Simulation summary

When AgAl in P3m1 (on the lattice of CoAl) is calculated with DFT-PBEsol, the theoretical E$_g$ is 0.00 eV.

We ran PBE+D3(BJ) on PtSeTe in P3m1 (at 1 GPa) and found that its DOS at the Fermi level is 0.355 states/eV per atom.

When MnFePtNi in P4mm, No. 99 (ε$_{biax}$ = -2.4% in the (110) plane) is calculated with DFT-PBEsol (remark: doubtful), the E$_{strained}$ − E$_{unstrained}$ is 13.53 meV atom⁻¹.

When PbGeC$_2$ in P-4m2, No. 115 (under uniaxial strain of -2% in the [110] direction) is calculated with DFT-PBE, the frequency of the lowest Γ-point optical mode (negative values denote imaginary frequencies) is 126.1 cm⁻¹.